DFT results

## polar orthorhombic (Pca2_1) Hf$_{0.5}$Zr$_{0.5}$O$_{2}$, Al on 3.12% of cation sites, Gd on 3.12% of cation sites, compensating O vacancies on 1.56% of O sites, stress-free, one quasi-random Hf15Zr15AlGdO63 cell, uniform polarization reversal with oxygen crossing the cation planes, through Pbcm
HSE06 on r2SCAN+rVV10 geometries results
remark: 4f levels left out
calculated band gap (at the transition state): 5.1 eV

## reaction HF* → F* + H* on Si-terminated PtSi(011) (axes b < a < c) precovered with 5.7 F per nm², 1.58 nm² cell
RPBE//rev-vdW-DF2 results
remark: the surface itself rearranges; the layer rearranges into a lower form than its reference; counts from the reactant's rearranged layer; the top may be too high, as its layer is in a higher form than the reactant's
activation barrier from the adsorbed reactant: 1.31 eV

## oxidative reaction between the HO$_{2}$⁻ ion and the Si–H bond of SiH(SiH$_{3}$)$_{2}$–H (a molecular model of silicon) in aqueous medium, 2 further explicit waters, etchant at 1 mol/L, multistep oxidation
ωB97M-V/SMD//B3LYP-D4 results
remark: this method missed its lab check; probably too high, as this functional overestimates saddles with a long O-O bond
electronic energy of the second transition state relative to the separated reactants (H-O forms, Si-H breaks, O-O breaks and H transfer): 30.8 kJ/mol

## reaction Ir(cod)(Cp)* + O* → Ir(cyclo[CCHCHCHCH])(cod)* + OH* on Ir(211) precovered with 7.7 O per nm², 1.82 nm² cell, cod: 1,5-cyclooctadiene
rev-vdW-DF2 results
remark: the barrier may be too low, as DFT didn't follow the whole path
C-H distance in the transition state (breaking bond): 1.47 Å
H-O distance in the transition state (forming bond): 1.23 Å
magnitude of the transition state's imaginary frequency (rigid slab): 1440 cm-1
net Bader charge on the adsorbate in the transition state: -0.04 e
zero-point correction to the forward barrier: -0.15 eV

## cubic SiC (silicon carbide) [F$\bar{4}$3m], C-site P impurity at the Lomer edge dislocation with Si core, Burgers vector 1/2⟨110⟩, line along ⟨110⟩, glide plane (001), core structure: 5/7 ring, one defect per 12.3 Å of line
r2SCAN results
remark: this method missed its lab check in Si; the crystal between the cell's cores is strongly sheared
binding energy to the dislocation (positive if they attract, Fermi level 0.34 eV above the valence band): 3.19 eV
binding energy to the dislocation (positive if they attract, Fermi level 1.66 eV above the valence band): 3.19 eV

## indium gallium oxide (amorphous, 2 In per 1 Ga), hydroxyl's H at interstitial H (charge +1)
r2SCAN results
remark: such values missed their lab check, which had only other elements; a learned potential made the glass; some sites include a lasting rearrangement of the glass
size of the quadrupole coupling C_Q of ²H (mean over the 11 sites where its O is bonded to 3 In): 0.210 MHz
size of the quadrupole coupling C_Q of ²H (mean over the 3 sites where its O is bonded to 1 In and 1 Ga): 0.215 MHz
size of the quadrupole coupling C_Q of ²H (mean over the 7 sites where its O is bonded to 1 In and 2 Ga): 0.206 MHz

## Al(C$_{2}$H$_{5}$)Cl$_{2}$/RuAl(110) with mixed Al/Ru termination
r2SCAN+rVV10//rev-vdW-DF2 results
remark: the same calculation in rev-vdW-DF2 missed its lab check on binding energies; the slab's lower magnetic state isn't used
harmonic free energy of adsorption at 10 Pa (200 °C): -1.31 eV
harmonic free energy of adsorption at 10 Pa (300 °C): -1.02 eV
harmonic free energy of adsorption at 10 Pa (400 °C): -0.74 eV

## slab model of the tetragonal Hf$_{0.5}$Zr$_{0.5}$O$_{2}$ (112) surface (P42/nmc, free-standing, 8 cation layers), indexed on a 3.6 × 3.6 × 5.2 Å cell, Hf and Zr in alternate planes, with 1 × (O replaced by 2 F) on each face per 37 Å² cell
HSE06 on r2SCAN+rVV10 geometries results
remark: not checked against measurements; it may have no barrier to the lower form; only metastable; the k-mesh can miss a band edge
ionisation energy (face with the higher vacuum level): 9.44 eV
ionisation energy (face with the lower vacuum level): 9.20 eV
electron affinity (face with the higher vacuum level): 3.82 eV
electron affinity (face with the lower vacuum level): 3.58 eV
calculated band gap (counting any surface states): 5.6 eV

## InAlP2 (P-4m2) with Ge on 3.12% of the In sites (3.4×10²⁰ cm⁻³), ordered alloy, periodic array of neutral dopants, at the undoped r2SCAN lattice, no spin-orbit coupling
TASK on r2SCAN geometries results
remark: not checked against measurements
energy of the conduction valley at 0.21 of the way from Γ to Z relative to the band edge (undoped host): 0.113 eV
change on doping in the energy of the conduction valley at 0.21 of the way from Γ to Z relative to the band edge: 0.060 eV
energy of the conduction valley at R relative to the band edge (undoped host): 0.117 eV
change on doping in the energy of the conduction valley at R relative to the band edge: 0.085 eV

## a-In$_{2}$O$_{3}$, O atom (bonded to 5 In at 2.16 to 2.53 Å), defect-free, quenched sample 5
LAK on r2SCAN geometries results
remark: such values missed their lab check; a learned potential made the glass
quadrupole coupling C_Q of ¹⁷O: -1.48 MHz

## a shorted capacitor of polar (Pca21) Hf0.5Zr0.5O2 (111) between Ir(111) electrodes, 6 cation planes thick, ordered alloy, fcc Ir strained to fit the film, abrupt single-domain model, polarization counted from cubic fluorite, polarized from bottom to top, with one O vacancy just under cation plane 2 from the bottom (by its place in the cubic fluorite), on a site that is fourfold in the bulk, one per 45 Å², neutral cell
PBEsol with a finer k-mesh on r2SCAN+rVV10 geometries results
remark: not checked against measurements; includes a local reversal of the film's polarization
vacancy formation energy (relative to O2 at 0 K, uncorrected): 4.06 eV

## amorphous SiO$_{2}$ surface at a coverage of 4.1 OH per nm², surface O atom (bonded to Si, and to Si of the adsorbate; 0.4 Å below the adsorbate-free surface's top heavy atom) beside the adsorbed product of the step O-SiMe(OMe)2* + H2O → O-SiMe(OH)(OMe)* + MeOH (earlier: SiMe(OMe)3 binds at O-H and loses OMe as MeOH), coverage 0.69 per nm²
r2SCAN+rVV10 results
remark: one small patch, and a learned potential made the glass; the surface is metastable, as it has a lower form; the product may have lower forms
bond length O-Si: 1.61 Å
bond length O-Si (to the adsorbate): 1.64 Å

## rutile titanium dioxide [P4$_{2}$/mnm], Ti-site Pd, net spin 1 μB at charge -1 and 2 μB at charge -2
DD-r2SCAN results
remark: depends on the cell's size; such values missed their lab check
vertical emission energy if radiative (electron capture at charge -1): 0.32 eV
vertical photoionization energy (electron release from charge -2): 2.56 eV

## ZnO(0001) (wurtzite), hydroxylated with 5.6 bridging OH/nm², etch step *Zn + *OH + HF(g) + NH3(g) → *Zn-F + H2O(g) + NH3(g) (HF turning OH into H2O, with NH3 as the proton's relay), 1.08 nm² cell
r2SCAN+rVV10 results
remark: the polar slab has an unscreened field
change in the cell's outward dipole (after the step, with any gaseous product gone, from the surface before the step): -0.79 e Å

## OH-terminated amorphous InGaZnO$_{4}$ (6.9 OH nm⁻²), band of the O-H stretch of weakly hydrogen-bonded OH bonded to Ga and In (one mode per cell) at the reacting site after the step O-H* + SiH3(NiPr2) → O-SiH3* + HNiPr2, 1.2 nm² cell
PBEsol results
remark: not checked against measurements; one small patch, and a learned potential made the glass; the product may have lower forms
infrared intensity (per cell, field normal to the surface): 61 km/mol

## β-silicon nitride, Si-site Ag, charge -1, spin 1, about Cs symmetry, nucleus: N with 3 Si at 1.72 to 1.74 Å, 4.62 Å from the atom with the most spin
HSE06 results
principal ¹⁴N hyperfine value (smallest in size): 2.44 MHz
principal ¹⁴N hyperfine value (middle in size): 2.52 MHz
principal ¹⁴N hyperfine value (largest in size): 6.53 MHz
core-polarization part of the isotropic ¹⁴N hyperfine coupling: -1.25 MHz